DFT results

crystal	symmetry	case	method	result
Rb$_{2}$HfBr$_{4}$I$_{2}$	C2/m	-	N12	direction-averaged optical dielectric constant 3.455; orientationally averaged refractive index in the long-wavelength limit 1.859
InGa$_{4}$PSb$_{4}$	I$\bar{4}$	same cell size and shape as InAl$_{4}$PSb$_{4}$	Hartree-Fock	calculated direct band gap 6.386 eV